Within rev-vdW-DF2, a neutral Zr vacancy in HfZrSe3Te (P-3m1) (36-atom cell, from the pure elements) (remark: doubtful: it includes the strain energy of another functional's geometry) is found to have a ΔE_f of 4.97 eV.
Ag6 Ca3 Si1 Sn5 (Fmm2, orthorhombic) was studied in HSE06, where its computed bandgap energy equals 0.00 eV.
Within PBEsol, Ga_As⁰ (site 4 of 4) in Al1 As4 Ga3 (P2₁, monoclinic) (supercell of 64 atoms) is found to have a computed energy separation between the highest filled and lowest empty states of 0.000 eV.
C2 N4 Nb5 W1 (P3m1, trigonal) was studied in PBEsol, where its density of electronic states g(E) within roughly 0.4 eV on either side of the Fermi level equals 0.290 states/eV per atom.